Within r²SCAN molecular dynamics, the recoil ejection of HfF5 from the surface of rearranged form of amorphous HfO2 with F, then modified (O replaced by 2 F: 3.3 per nm²) (kick along the outward normal to the group HfF5 as a whole with ligands that it shared with its neighbours, which has 1 Hf-O, 1 Hf-F and 4 F-Hf bonds to the surface and whose Hf lies 2.21 Å below the highest atom, 1.19 nm² cell at 0 K, one trajectory after a recoil of 15.99 eV) (remark: may be off, as the trajectory didn't conserve energy well; a learned potential made the glass) is found to have a Δz of HfF5 at 15.97 fs of 0.52 Å, a Δz of HfF5 at 32.35 fs of 1.01 Å, a Δz of HfF5 at 53.14 fs of 1.56 Å, a Δz of HfF5 at 72.81 fs of 2.04 Å, a Δz of HfF5 at 93.38 fs of 2.51 Å and a Δz of HfF5 at 117.95 fs of 3.04 Å. A Ga atom (bonded to 4 O; 2.92 Å from the defect) at an O vacancy holding one H (charge -1; as H on metal; the missing O was bonded to 3 Ga; nearest metals Ga at 1.8 Å, Ga at 1.8 Å, Ga at 2.0 Å, Ga at 3.3 Å and Ga at 3.6 Å) in amorphous ternary oxide containing indium and gallium in a mole ratio of 1 to 5 was studied in DFT-r2SCAN (remark: not checked against measurements; a learned potential made the glass; metals trap two of the electrons, and in HSE06 such forms are almost never as stable as charge +1; without the cell's charged background, about 0.2 eV higher per unit of positive charge; with the core hole its sign may differ), where its initial-state Ga 1s binding energy relative to the average for gallium in the defect-free film equals -0.15 eV and its defect-induced initial-state shift in the Ga 1s binding energy of the same atom equals -0.11 eV. V_O defect in the interface region of a-La2O3 on a-HfO2 (1.3 Å into the amorphous HfO2 from interface 1, total charge +1, reaction: H in the O vacancy → the vacancy + H on a nearby anion) was studied in HISS (remark: one path at one site in one model; not checked against measurements), where its forward activation energy equals 2.76 eV. N-on-O substitutional defect near the amorphous Al2O3/amorphous InGaZn4O7 heterointerface (2.3 Å into the amorphous Al2O3 from interface 1, at a site bonded to 4 Al) was studied in TASK (remark: one site in one model; shallow levels aren't counted; includes a wider rearrangement of the stack), where its q(E_F = E_VBM), a-InGaZn4O7 equals 4 e and its stable charge state with the Fermi level at the conduction band minimum of a-InGaZn4O7 equals -1 e. Within PBEsol + harmonic transition-state theory on rescaled r²SCAN geometries and vibrations, diffusion of interstitial boron in ruthenium(IV) oxide [P4_2/mnm] (in the fastest direction, along [001], under 1 bar each of B2H6 and H2, as if the solution stayed dilute and no compound formed) (remark: not checked against measurements; run without spin, though r2SCAN would give the crystal moments; beyond the dilute limit, so only a formal value) is found to have a log₁₀[Φ/(atoms m⁻¹ s⁻¹)] at 100 °C of 32.0, a log₁₀[Φ/(atoms m⁻¹ s⁻¹)] at 400 °C of 30.0 and a log₁₀[Φ/(atoms m⁻¹ s⁻¹)] at 800 °C of 29.2. Within DFT-r2SCAN, a substitutional palladium impurity at the titanium site in rhombohedral BTO (remark: the spin is unsure; a lower state may be missing) is found to have a number of unpaired electrons in the -3 charge state of 1, a number of unpaired electrons in the -4 charge state of 0.0 and a local magnetic moment on the Pd atom in charge state -3, within its PAW sphere of 0.85 μ_B. Within DD-PBE0 on HSE06 geometries, a pair made of a substitutional scandium impurity at the aluminum site and a substitutional hafnium impurity at the aluminum site in wurtzite aluminum nitride [P6_3mc] (charge -1, spin 1, about Cs symmetry, nucleus: Al with 4 N at 1.88 to 1.90 Å, 5.39 Å from the atom with the most spin, mean of 2 alike) (remark: the isotropic part lacks core polarization) is found to have an isotropic component of the aluminum-27 hyperfine interaction of 4.76 MHz and a b(²⁷Al) = (A_∥ − A_iso)/2 of 0.32 MHz. Within DFT-r2SCAN, Zn substituting for Ni at the Σ3 (111)[1-10] symmetric tilt grain boundary in CsCl-type NiAl (3.52 solute atoms per nm²) is found to have a shortest Zn–Ni interatomic distance of 2.32 Å, a shortest Zn–Al interatomic distance of 2.53 Å, a net atomic charge of the Zn solute from Bader analysis of -1.00 e and a segregation-induced normal expansion of the grain boundary, relative to the undecorated boundary of 0.12 Å. an N dangling bond bonded to three Ga in the Al2SiO5/GaN(0001) interfacial region (1.1 Å into the GaN from interface 2, the N face, (000-1), of GaN against Al2SiO5, total charge 0, reaction: N-H + H′2 → N-H′ + HH′) was studied in DFT-r2SCAN (remark: one path at one site in one model; not checked against measurements), where its forward activation energy equals 1.53 eV, its E_a,rev equals 1.53 eV and its energy change of the reaction (products minus reactants) equals 0.00 eV. Within HSE06 ΔSCF on r²SCAN+rVV10 geometries, a surface Cu atom (bonded to O, and to Br of the adsorbate; 0.6 Å below the adsorbate-free surface's top heavy atom) beside reacted HBr (split into Br (on Cu) and H (on O)) on pristine Cu2O(111) (coverage 0.81 per nm²) (remark: its lab check passed, but had no case like this; another termination may be more stable; the surface is metastable, as it has a lower form; includes a rearrangement of the slab; its calibration, in a metal, may not carry over; other products may be lower; less sure for a transition metal in a compound) is found to have a binding energy E_b of the copper 2p3/2 level with respect to the vacuum level of the surface without adsorbates (calibrated to one measured line) of 937.66 eV. A substitutional cerium impurity at the gallium site in monoclinic gallium(III) oxide (octahedral Ga site, charge +1, no free-carrier scattering, 1e20 defects/cm³) was studied in HSE06 (partly with r²SCAN force constants) + T-matrix and Boltzmann transport (remark: the same calculation in r2SCAN missed its lab check on dopants that give free carriers; the defect's scattering is probably a little low; the longest shear waves are probably too slow), where its average inverse phonon lifetime due to defects at 1 THz equals 0.85 ns⁻¹. Ga on As's site near the interface of Al2O3 on cation-terminated In0.5Ga0.5As(001) (2.6 Å into the In0.5Ga0.5As from interface 1, the upper cation-terminated (001) face of In0.5Ga0.5As against Al2O3, at a site bonded to 2 Ga + 2 In) was studied in DFT-HSE06 (remark: one site in one model), where its net spin magnetic moment in charge state -1 equals 1 μ_B, its length of the shortest bond formed by the Ga atom, with Ga, in the -1 charge state equals 2.399 Å, its intrinsic atomic orbital charge, Ga atom, q = -1 equals -0.37 e and its Hirshfeld spin moment of the Ga atom carrying the most spin, charge state -1 equals 0.24 μ_B. F trapped at a vacancy of Ir in IrSi [Pnma] was studied in RPBE on rescaled r²SCAN geometries (remark: not checked against measurements), where its log₁₀ c_v for 50% F trapping at 100 °C (c_v in vacancies per host atom) equals -31.2, its log₁₀ c_v for 50% F trapping at 400 °C (c_v in vacancies per host atom) equals -17.3 and its log₁₀ c_v for 50% F trapping at 800 °C (c_v in vacancies per host atom) equals -10.9. one Se atom on free-standing graphene with a single C vacancy whose 3 rim atoms are replaced by N (at the transition state for passing through) was studied in RPBE-D3(0) on r²SCAN+rVV10 geometries (remark: bonds of the sheet break open), where its total spin magnetic moment equals 1 μ_B. Within DFT-HSE06, a pair made of a substitutional silicon impurity at the hafnium site and a substitutional aluminum impurity at the hafnium site in ordered Hf0.5Zr0.5O2 [Pc] (polar orthorhombic phase, Hf and Zr in alternate (001) planes, charge 0, spin 1/2, about C1 symmetry) (remark: a lower, rearranged state exists) is found to have a spin population summed over all Al atoms of -0.01 electrons, a spin population summed over all Hf atoms of 0.00 electrons, a spin population summed over all O atoms of 1.02 electrons, a spin population summed over all Si atoms of 0.00 electrons and a spin population summed over all Zr atoms of -0.01 electrons. Within LAK with a full core hole on r²SCAN geometries, an O atom (neighbours Zn at 1.95 Å (which has 4 O), Zn at 1.98 Å (4 O), In at 2.13 Å (5 O), Zn at 2.21 Å (4 O); 2.35 Å from the defect) at an O vacancy (charge +2; the missing O was bonded to 2 In and 2 Zn; nearest metals In at 2.2 Å, Zn at 2.5 Å, Zn at 2.5 Å, Zn at 2.9 Å and Zn at 3.2 Å) in amorphous In-Ga-Zn-O (In:Ga:Zn = 5:1:6) (remark: such values missed their lab check; a learned potential made the glass; includes a lasting rearrangement of the glass) is found to have a ΔE_onset (O K-edge XAS, relative to the same atom without the defect) of -0.38 eV and an O K-edge XAS spectral centroid relative to that of the same atom in the absence of the defect of -0.59 eV. A C atom (in C4H10NSi; bonded to 3 H and C; one of 2 alike) of reacted SiH3(NEt2) (split into C4H10NSi (on Rh) and 3 × H (on Rh)) on bare Rh(111) (coverage 1.01 per nm²) was studied in r²SCAN on r²SCAN+rVV10 geometries (remark: other products may be lower; the hole is probably overscreened in this small cell; a charge-transfer final state, so the main line may lie higher), where its Bader charge on core-ionised C, counting the hole's positive charge equals -1.10 e and its increase in the adsorbate's Bader electron population with the core hole (an overestimate of the charge transfer) equals 0.46. CCHCHC(C)C* → CCHCHCC* + C* on O-precovered Ir(211) (3.7 O/nm²) (1.09 nm² cell) was studied in RPBE//rev-vdW-DF2 (remark: the layer rearranges into a higher form than its reference, and a lower one may exist), where its activation barrier relative to the adsorbed reactant equals 1.42 eV, its activation barrier for the back reaction starting from separately adsorbed products equals 1.71 eV and its ΔE_TS relative to the clean surface (gas-phase reference for both) equals 1.65 eV. A Zn atom (bonded to 4 O at 1.91 to 2.16 Å) in amorphous Ga-Zn oxide (Ga:Zn = 1:5) (defect-free, quenched sample 3) was studied in r²SCAN with semicore states (remark: such values missed their lab check; a learned potential made the glass), where its nuclear quadrupole coupling constant C_Q of ⁶⁷Zn equals 21.3 MHz. an added carbon atom in amorphous MoN (mean over cells, no tunneling) was studied in PBEsol + harmonic transition-state theory on rescaled r²SCAN geometries and vibrations (remark: not checked against measurements; a most stable site has a host atom moved to another place, and a lower one may have been missed; the glass itself settled at a saddle, which makes this unsure; leaves out a cell with no converged saddle; for H in metallic glasses such barriers are mostly above the measured ones; a learned potential made the glass; may be off by several orders of magnitude), where its log₁₀[D(25 °C)/(m²/s)] equals -57.7, its log₁₀[D(100 °C)/(m²/s)] equals -47.5 and its log₁₀[D(400 °C)/(m²/s)] equals -29.2. Within HISS, a vacant O site with NH introduced, near the interface of amorphous HfO2 on amorphous In2O3 (0.6 Å into the amorphous In2O3 from interface 1) (remark: one site in one model; the passivant doesn't stay bonded at the defect; the defect moves or rebonds away from this site; includes a wider rearrangement of the stack; the same calculation in HSE06 missed its lab check) is found to have an E_t − E_v (+6/+5), a-In2O3 of 1.28 eV. solid Fe2(C9H20N3)2(hmds)2 (C9H20N3 has SMILES CCN(CC)C(=[N-])N(CC)CC) (molecular crystal, space group P-1, 2 formula units per primitive cell) was studied in rev-vdW-DF2 (remark: the crystal's bond lengths may be wrong, to judge by measurements), where its mean Fe–N bond distance equals 1.908 Å, its mean bridged iron–iron distance equals 2.435 Å, its min. intermol. C-H dist. equals 2.70 Å, its shortest H···H contact between neighboring molecules equals 2.16 Å and its shortest C···C contact between neighboring molecules equals 3.61 Å. An In atom (bonded to 7 O; to 6 O without the defect; 3.76 Å from the defect) at an O vacancy (charge 0; the missing O was bonded to 2 In and 2 Ga; nearest metals Ga at 1.5 Å, Ga at 1.7 Å, In at 2.5 Å, In at 2.7 Å and In at 3.6 Å) in amorphous ternary oxide containing indium and gallium in a mole ratio of 3 to 1 was studied in HSE06 on r²SCAN geometries (remark: such values missed their lab check, which had only other elements; a learned potential made the glass), where its quadrupole coupling constant C_Q of ¹¹⁵In equals 168 MHz. gaseous AlH2(SiH3) (name: dihydrido(silyl)aluminium) was studied in G0W0@ωB97X-D3(BJ)//ωB97X-D3(BJ) (remark: not checked against measurements), where its IE of occupied level 2, numbered from the top with degenerate levels merged equals 11.4 eV, its IE of occupied level 3, numbered from the top with degenerate levels merged equals 12.6 eV, its IE of occupied level 4, numbered from the top with degenerate levels merged equals 14.4 eV and its IE of occupied level 5, numbered from the top with degenerate levels merged equals 17.9 eV. Within DFT-r2SCAN, an O atom (bonded to 4 Ga; 3.18 Å from the defect) at an O vacancy (charge +2; the missing O was bonded to 1 In and 2 Ga; nearest metals In at 2.4 Å, Ga at 2.9 Å, In at 3.3 Å, Ga at 3.4 Å and Ga at 3.5 Å) in amorphous ternary oxide containing indium and gallium in a mole ratio of 1 to 1 (remark: not checked against measurements; a learned potential made the glass; includes a lasting rearrangement of the glass; without the cell's charged background, about 0.2 eV higher per unit of positive charge; with the core hole its sign may differ) is found to have an initial-state O 1s binding energy relative to the average for oxygen in the defect-free film of 0.31 eV and a defect-induced initial-state shift in the O 1s binding energy of the same atom of -0.25 eV. Within DFT-r2SCAN, a pair made of a sulfur vacancy and a substitutional selenium impurity at the sulfur site in 2H-molybdenum disulphide (2H polytype, at the measured lattice, charge 0, atom: Mo with 4 S at 2.36 to 2.39 Å and 1 Se at 2.51 Å, 2.4 Å from the defect) is found to have a net Bader charge on Mo in the ground state of 1.02 e and a defect-induced change in the Bader charge on molybdenum of -0.22 e. gaseous Pt2(CO)2Cl4 (from the crystal with space group P42/m, 2 formula units per primitive cell) was studied in rev-vdW-DF2, where its molecular dipole moment equals 0.55 D, its lowest harmonic frequency ω_min equals 15 cm⁻¹, its mean Pt–Cl bond distance equals 2.337 Å and its mean Pt–C bond distance equals 1.834 Å. Within DFT-HSE06, interstitial O near the interface of amorphous HfO2 on amorphous Al2O3 (5.1 Å into the amorphous Al2O3 from interface 2, bonded to 2 O at charge +2, bonded to 3 Al at charge -2) (remark: one site in one model; a metastable level; its depth differs with its charge; this method missed its lab check) is found to have an E_t − E_v (+2/+1), a-HfO2 of 1.02 eV, a conduction band minimum of amorphous HfO2 minus the (+2/+1) charge transition level of 4.53 eV, an E_t − E_v (+2/+1), a-Al2O3 of 0.89 eV and a conduction band minimum of amorphous Al2O3 minus the (+2/+1) charge transition level of 4.55 eV. Bi_3 cluster on the clean InP(110) surface (unreacted with the surface) was studied in rev-vdW-DF2 (remark: the same calculation in r2SCAN+rVV10 missed its lab check), where its ΔE(upright or heaped − flat-lying) equals 0.60 eV. Within ωB97X-D3(BJ), the gas-phase reaction between AlF3 and SiHCl yielding the insertion product Al(SiHClF)F2 is found to have an entropy of reaction at 298 K and 1 bar of -141.9 J/(mol K) and a vibrational zero-point term in Δ_rH of 10.7 kJ/mol. Within rev-vdW-DF2, MoO2Br2(ads) → MoOBr2(ads) + O(ads) on MoSi2(112) (tetragonal, Si termination, Cl precoverage 8.1 nm⁻²) (1.24 nm² cell) (remark: the layer has a lower arrangement that the search missed; the surface itself rearranges; the layer rearranges into a higher form than its reference, and a lower one may exist; may include a further rebuilding of the surface) is found to have a molybdenum-oxygen distance in the activated complex (bond being broken) of 2.35 Å, a ν_imag of the transition state (magnitude, slab frozen) of 29 cm⁻¹, a net Bader charge of the adsorbate at the transition state of -2.82 e and a zero-point vibrational energy correction to the forward reaction barrier of 0.01 eV. Within DFT-HSE06, an N vacancy near the interface of SiO2 on the polar faces of Al0.25Ga0.75N (5.8 Å into the Al0.25Ga0.75N from interface 2, the N face, (000-1), of Al0.25Ga0.75N against SiO2, at a site bonded to 2 Al + 2 Ga, Fermi level at the VBM of Al0.25Ga0.75N, against N2 molecules) (remark: one site in one model; includes a wider rearrangement of the stack; not checked against measurements) is found to have a formation energy of the defect with charge q = +2 of 0.88 eV, a formation energy of the defect with charge q = +1 of 1.60 eV, a formation energy of the defect with charge q = 0 of 4.94 eV and a formation energy of the defect with charge q = -1 of 8.43 eV.